Calculated properties

Calculations on Ta$_2$RhAu (space group P4mm) with r²SCAN yield a unscreened plasma energy of free electrons of 4.23 eV, a least unscreened plasma energy over polarisations of 2.62 eV, a lowest plasmon of 14.73 eV, a sunlight absorbed by an opaque piece of 44 %, a daylight through a 10 nm film of 17 % and a width of hyperbolic range of 0.00 eV.
With r2SCAN+rVV10, we obtain for CaSnSe$_2$F (space group P4/nmm) a unscreened plasma energy of free electrons of 4.15 eV, a least unscreened plasma energy over polarisations of 0.13 eV, a lowest plasmon of 3.55 eV, an interband onset of 1.43 eV, a width of clear window above plasmon of 0.00 eV and a sunlight absorbed by an opaque piece of 60 %.
With r²SCAN, we obtain for MnCuAuZn (space group F-43m) a unscreened plasma energy of free electrons of 7.71 eV, a lowest plasmon of 12.57 eV, a plasmonic quality −ε1/ε2 at 633 nm of 2.4, a sunlight absorbed by an opaque piece of 25 %, a daylight through a 10 nm film of 56 % and a mean interband ε2 from 800 to 2500 nm of 19.
Calculations on Rh2Al8Si (space group C2/m) with r²SCAN yield a unscreened plasma energy of free electrons of 4.51 eV, a least unscreened plasma energy over polarisations of 4.14 eV, a lowest plasmon of 18.10 eV, a sunlight absorbed by an opaque piece of 40 %, a daylight through a 10 nm film of 13 % and a width of hyperbolic range of 0.00 eV.
With r²SCAN, we obtain for V$_2$RhAu (space group P4/mmm) a unscreened plasma energy of free electrons of 4.47 eV, a least unscreened plasma energy over polarisations of 4.17 eV, a lowest plasmon of 11.81 eV, a sunlight absorbed by an opaque piece of 38 %, a daylight through a 10 nm film of 13 % and a width of hyperbolic range of 0.00 eV.
With r²SCAN, we obtain for LuNiSi$_3$ (space group Cmmm) a unscreened plasma energy of free electrons of 4.40 eV, a least unscreened plasma energy over polarisations of 2.69 eV, a lowest plasmon of 17.96 eV, a sunlight absorbed by an opaque piece of 47 %, a daylight through a 10 nm film of 22 % and a width of hyperbolic range of 0.00 eV.
Calculations on Zr$_4$Pt$_2$O (space group I4/mmm) with r²SCAN yield a unscreened plasma energy of free electrons of 2.29 eV, a least unscreened plasma energy over polarisations of 1.55 eV, a lowest plasmon of 13.58 eV, a sunlight absorbed by an opaque piece of 46 %, a daylight through a 10 nm film of 24 % and a width of hyperbolic range of 0.00 eV.
Calculations on V4GeAsN2 (space group P-6m2) with r²SCAN yield a unscreened plasma energy of free electrons of 3.35 eV, a least unscreened plasma energy over polarisations of 2.97 eV, a lowest plasmon of 17.97 eV, a plasmonic quality −ε1/ε2 at 633 nm of 0.14, a sunlight absorbed by an opaque piece of 41 % and a daylight through a 10 nm film of 23 %.
With r²SCAN, we obtain for SrRuAs$_2$ (space group P4/nmm) a unscreened plasma energy of free electrons of 5.43 eV, a least unscreened plasma energy over polarisations of 0.48 eV, a lowest plasmon of 4.10 eV, a width of clear window above plasmon of 0.00 eV, a sunlight absorbed by an opaque piece of 45 % and a daylight through a 10 nm film of 33 %.
Calculations on Zr$_2$CuGa$_3$ (space group P6$_3$/mmc) with r²SCAN yield a unscreened plasma energy of free electrons of 3.15 eV, a least unscreened plasma energy over polarisations of 2.87 eV, a lowest plasmon of 16.33 eV, a sunlight absorbed by an opaque piece of 46 %, a daylight through a 10 nm film of 20 % and a width of hyperbolic range of 0.00 eV.
With r²SCAN, we obtain for La$_2$SiP$_4$ (space group P2$_1$/m) a unscreened plasma energy of free electrons of 3.42 eV, a least unscreened plasma energy over polarisations of 0.26 eV, a lowest plasmon of 15.29 eV, a sunlight absorbed by an opaque piece of 59 %, a daylight through a 10 nm film of 48 % and a width of hyperbolic range of 1.21 eV.
With r²SCAN, we obtain for NiSbAs (space group Pmn2$_1$) a unscreened plasma energy of free electrons of 4.35 eV, a least unscreened plasma energy over polarisations of 3.91 eV, a lowest plasmon of 18.49 eV, a sunlight absorbed by an opaque piece of 41 %, a daylight through a 10 nm film of 12 % and a width of hyperbolic range of 0.00 eV.
Calculations on Nd$_3$Co$_{13}$B$_2$ (space group P6/mmm) with r²SCAN yield a unscreened plasma energy of free electrons of 3.02 eV, a least unscreened plasma energy over polarisations of 2.90 eV, a lowest plasmon of 13.74 eV, a plasmonic quality −ε1/ε2 at 633 nm of 0.22, a sunlight absorbed by an opaque piece of 37 % and a daylight through a 10 nm film of 22 %.
Calculations on Zr$_5$TiIr$_6$ (space group C2/m) with r²SCAN yield a unscreened plasma energy of free electrons of 3.57 eV, a least unscreened plasma energy over polarisations of 2.40 eV, a lowest plasmon of 13.30 eV, a sunlight absorbed by an opaque piece of 45 %, a daylight through a 10 nm film of 19 % and a width of hyperbolic range of 0.00 eV.
Calculations on Sc$_2$AuIn (space group Fm$\bar{3}$m) with r²SCAN yield a unscreened plasma energy of free electrons of 4.03 eV, a lowest plasmon of 12.36 eV, a sunlight absorbed by an opaque piece of 51 %, a daylight through a 10 nm film of 33 % and a mean interband ε2 from 800 to 2500 nm of 15.
With r²SCAN, we obtain for Sc$_4$HfCu$_5$ (space group P4/mmm) a unscreened plasma energy of free electrons of 4.70 eV, a least unscreened plasma energy over polarisations of 4.20 eV, a lowest plasmon of 13.32 eV, a plasmonic quality −ε1/ε2 at 633 nm of 0.29, a sunlight absorbed by an opaque piece of 42 % and a daylight through a 10 nm film of 48 %.